{"compound": "Sr5Bi3N", "space_group": "I4/mcm", "method": "HSE06 with spin-orbit coupling", "Rashba contribution to the spin texture at the conduction band edge (HSE06) [%]": 0.00, "valley splitting energy at the top of the valence band with the HSE06 hybrid functional [meV]": 0.000, "difference between the minimum direct gap and the fundamental gap (HSE06+SOC) [eV]": 0.05}
{"compound": "orthorhombic lead zirconate", "method": "HSE06 with spin-orbit coupling", "Rashba contribution to the spin texture at the conduction band edge (HSE06) [%]": 0.00, "valley splitting energy at the top of the valence band with the HSE06 hybrid functional [meV]": 0.000, "difference between the minimum direct gap and the fundamental gap (HSE06+SOC) [eV]": 0.00}
{"compound": "BiInS₃", "space_group": "P2₁/m", "method": "HSE06 with spin-orbit coupling", "Rashba contribution to the spin texture at the conduction band edge (HSE06) [%]": 0.00, "valley splitting energy at the top of the valence band with the HSE06 hybrid functional [meV]": 0.000, "difference between the minimum direct gap and the fundamental gap (HSE06+SOC) [eV]": 0.13}
{"compound": "CdGa₄P₄S", "space_group": "R3m", "method": "HSE06 with spin-orbit coupling", "Rashba contribution to the spin texture at the conduction band edge (HSE06) [%]": 0.00, "valley splitting energy at the top of the valence band with the HSE06 hybrid functional [meV]": 0.000, "difference between the minimum direct gap and the fundamental gap (HSE06+SOC) [eV]": 0.00}
{"compound": "ScIn₇Al₂₄P₃₂", "space_group": "P4̄3m", "method": "HSE06 with spin-orbit coupling", "Rashba contribution to the spin texture at the conduction band edge (HSE06) [%]": 0.00, "valley splitting energy at the top of the valence band with the HSE06 hybrid functional [meV]": 0.000, "difference between the minimum direct gap and the fundamental gap (HSE06+SOC) [eV]": 0.00}